{"compound": "orthorhombic VTiSi2", "space_group": "Immm", "method": "GGA-PBEsol", "lowest optical phonon at the zone centre (negative if imaginary) [cm⁻¹]": 82.54}
{"compound": "orthorhombic RhMn2B2", "space_group": "Cmmm", "system": "+3% shear strain between [010] and [001]", "method": "HSE12s", "net magnetic moment [μB per atom]": 1.72}
{"compound": "V2Ir3Sn", "space_group": "P4/mmm", "method": "r2SCAN meta-GGA", "remark": "without LO-TO splitting", "highest zone-center phonon frequency [cm⁻¹]": 309}
{"compound": "tetragonal ZrSc2Zn2", "space_group": "I4/mmm", "system": "on the lattice of Mg2Sc2Zr", "method": "DFT-LDA", "density of states within about 0.2 eV of the Fermi level [states/eV per atom]": 1.082}
{"compound": "rhombohedral Zn4CdS4Te", "space_group": "R3m", "method": "PET-MAD-S 1.6 (machine-learned potential)", "remark": "without LO-TO splitting", "highest zone-center phonon frequency [cm⁻¹]": 340}
{"compound": "tetragonal Al3P2As", "space_group": "I-4m2", "system": "+1% biaxial strain in the (001) plane", "method": "GGA-PBEsol", "lowest optical phonon at the zone centre (negative if imaginary) [cm⁻¹]": 103.2, "mean lattice thermal conductivity at 300 K [W/(m K)]": 42.59, "lattice thermal conductivity across the c axis at 300 K [W/(m K)]": 48.62, "mean lattice thermal conductivity at 300 K with a single isotope of each element [W/(m K)]": 42.59}
{"compound": "cubic InCdMg", "space_group": "F-43m", "method": "rMS-RPBEl", "computed band gap [eV]": 0.00}
{"compound": "monoclinic Nb2TiCN2", "space_group": "Cm", "method": "HSEsol", "density of states within about 0.2 eV of the Fermi level [states/eV per atom]": 0.371}
{"compound": "trigonal TlGeSbCl6", "space_group": "P312", "method": "revTPSS", "hole mass (harmonic mean over directions) [m_e]": 0.701}
{"compound": "ZrPtZnIn", "space_group": "Imm2", "method": "HSEsol", "computed band gap [eV]": 0.00}
{"compound": "SrNiH6", "space_group": "R-3m", "method": "AM05", "formation energy [eV per atom]": -0.23}
{"compound": "tetragonal Mg2Ba2As2O", "space_group": "I4/mmm", "method": "GGA-PBEsol", "lowest optical phonon at the zone centre (negative if imaginary) [cm⁻¹]": 69.30}